WHBr(a) → WH(a) + Br(a) on the W(110) facet / harmonic transition-state theory on RPBE//rev-vdW-DF2 / decadic logarithm of the forward rate coefficient in s⁻¹ at 200 °C: 7.0 / decadic logarithm of the forward rate coefficient in s⁻¹ at 300 °C: 8.0 / decadic logarithm of the forward rate coefficient in s⁻¹ at 400 °C: 8.7 / log10 of the site-normalized backward rate constant in s⁻¹ at unit coverages, 300 °C: 11.0